formula  case  method  remark  number of contacts per unit area between film Zr and electrode Ti atoms [per nm²]  shortest Zr(film)–Ti(electrode) distance [Å]  average Zr(film)–Ti(electrode) bond length [Å]
ferroelectric Pca2_1 Hf0.5Zr0.5O2(001) film sandwiched between Ti-terminated TiN(111) electrodes under short-circuit conditions  8 cation planes thick, ordered alloy, rock-salt TiN strained to fit the film, abrupt single-domain model, polarization counted from cubic fluorite, with 1 O added for each outermost cation at its top interface, polarized away from the top interface, at the interface that the polarization points toward  r2SCAN+rVV10  not checked against measurements; the film became distorted at an interface; the film reconstructed here  13.9  2.89  3.37